Computed values

Crystal; Symmetry; Case; Functional; Remark; Result
Ag2Pd7; -; (10-11) thin film, about 11 Å thick ({311} on the underlying cubic axes); HSE06; -; electron work function 4.7 eV
AuLaS2(001); No. 51; 5.8 Å film; PET-MAD-S 1.6 (machine-learned potential); -; surface energy σ 0.3 J m⁻²
ordered YSc1.5Al0.5N3; No. 6; neutral Y-site vacancy (V_Y) (site 1 of 2), 24-atom cell, from the pure elements; PET-MAD-S 1.6 (machine-learned potential); -; energy of formation 8.4 eV
trizirconium tetranitride (Zr3N4); No. 166; -; PBEsol; -; E_f -1.6 eV/atom
GeTaW(10-10); No. 189; 18.3 Å film; PBEsol; -; electron work function 4.6 eV
La3N6V2(101); No. 139; 11.4 Å film; r²SCAN+SOC; doubtful: it includes the strain energy of another functional's geometry; surface energy σ 1.3 J m⁻²
Na2AgAsS4; Pmn21; -; M08-HX; -; "strong-absorption onset (α = 10 μm⁻¹) 5.417 eV; 589 nm reflectivity 10.32 %; 589 nm refractive index 1.947; 193 nm refractive index 2.155; k (193 nm) 0.379"
Au3Sn4; -; (100) thin film, about 8 Å thick (on the ordered crystal's own axes), with Ge for the outermost Sn; HSE06; doubtful; DOS within ~0.2 eV of E_F 0.255 states/eV per atom
Pd8Sr3Y; No. 8; neutral Pd-site vacancy (V_Pd) (site 1 of 4), 36-atom cell, from the pure elements; r2SCAN; -; energy of formation 1.9 eV
CaTl2I4; C2/m; (100) surface, 19.6 Å film; r2SCAN; doubtful: the cells may differ in a second way, such as a distortion that only some of them made, so their differences needn't come from the stated change; ionization potential (IP) 6.1 eV
Cu6GeIn2Y6; No. 12; -; PBEsol; -; "DOS within ~0.4 eV of E_F 0.702 states/eV per atom; energy of mixing ΔE_mix (reference states: Y2Cu2Ge and Y2Cu2In, both in space group Cmmm) 7.672 meV atom⁻¹"
PdTa(110); No. 123; 3.9 Å film; r2SCAN; -; surface energy σ 2.4 J m⁻²
Ag2CuSn; No. 123; -; r²SCAN+SOC; -; DOS within ~0.4 eV of E_F 0.295 states/eV per atom
ordered W0.5Mo0.5S1.5Se0.5; No. 8; neutral Mo interstitial (Mo_i), 36-atom cell; LDA; -; "computed widest band gap in the vicinity of the Fermi level 0.309 eV; computed energy gap between occupied and unoccupied states 0.124 eV"
Co8Li3Si4Ti; No. 221; -; r2SCAN; doubtful: it includes the strain energy of another functional's geometry; E_f -0.4 eV/atom
As2GaIn5Sb4; No. 1; neutral As antisite on the Sb site (As_Sb) (site 4 of 4), 36-atom cell, from the pure elements; r2SCAN; -; energy of formation -0.2 eV